DFT results

[DFT-r2SCAN] Y6Co2Zn (Immm, no. 71), (011) facet, Zn termination above Y: work function = 3.10 eV